Computed values

Q: What does r2SCAN+rVV10 give for K2SmPuTe4 (space group P2/m, #10)?
A: The mean electron effective mass is 11.00 electron masses.

Q: What does r2SCAN meta-GGA give for Bi12GaO20 (space group I23)?
A: The plasma frequency is 1.05 eV, the rms Fermi velocity is 1.29 ×10⁵ m/s and the resistivity times mean free path is 60.3 ×10⁻¹⁶ Ω m².

Task: estimate the r2SCAN+U+rVV10 result for CsTlWCl6 (space group P312, #149).
Answer: Neel temperature 3.5 K, mean field temperature 4.6 K, Curie Weiss temperature 2.1 K, magnon bandwidth 1.6 meV, fastest magnon speed 0.44 km/s and slowest magnon speed 0.32 km/s

Task: estimate the r2SCAN+rVV10 result for BaAg8Te6 (space group R-3, #148).
Answer: states at the Fermi level per eV per atom of its element (Ag 4d) 0.17, states at the Fermi level per eV per atom of its element (Ba 5d) 0.25, states at the Fermi level per eV per atom of its element (Te 5s) 0.013 and states at the Fermi level per eV per atom of its element (Te 5p) 1.10

Q: What does r2SCAN meta-GGA give for CaNiC2 (space group Amm2, #38)?
A: The mean Bader basin volume (Ca) is 12.1 Å³, the mean Bader basin volume (Ni) is 13.7 Å³ and the mean Bader basin volume (C) is 12.0 Å³.

Task: estimate the r2SCAN+U shifted to the HSE06 gap result for LaFeO3 perovskite (space group Pnma, #62).
Answer: refractive index at 589 nm (along a) 2.32, refractive index at 589 nm (along b) 2.31 and refractive index at 589 nm (along c) 2.34

Task: estimate the r2SCAN+rVV10 result for Sr2CaGaO (space group P4/mmm, #123).
Answer: states at the Fermi level 0.32 per eV per atom

Task: estimate the r2SCAN meta-GGA result for Cu2ScS3 (space group Cmmm, #65).
Answer: formation energy -0.99 eV per atom